First-principles data

ZrO2 with the monoclinic P21/c structure and dual cation substitution by Ca (6.25%) and Ta (12.5%), zero stress, one Zr26Ta4Ca2O64 special quasirandom structure (SQS); HSE06 on r2SCAN+rVV10 geometries (remark: not checked against measurements); calculated VBM–CBM gap (counting any defect levels): 5.1 eV
bilayer CaI2 with parallel AbC AbC stacking, anion positions in capital letters, lowest atomic plane first; DFT-LDA (remark: not checked against measurements); calculated VBM–CBM gap: 3.4 eV
tetragonal (P42/nmc) Hf0.5Zr0.5O2 with Ba on 3.12% of the cation sites and compensating vacancies on 1.56% of the O sites, clamped to the polar phase's (111) plane at -2% biaxial strain, in its own lowest orientation, one quasi-random Zr16Hf15BaO63 cell; DFT (PBEsol) (remark: not checked against measurements; the tetragonal cell is distorted, and is tetragonal only on average); calculated VBM–CBM gap (counting any defect levels): 3.9 eV
wurtzite GaN with Lu on 33.3% of the cation sites, (0001) film at -1% biaxial strain, one quasi-random Ga32Lu16N48 cell, uniform polarization reversal through the layered hexagonal structure; HSE06 on r2SCAN+rVV10 geometries; calculated VBM–CBM gap (at the transition state): 2.8 eV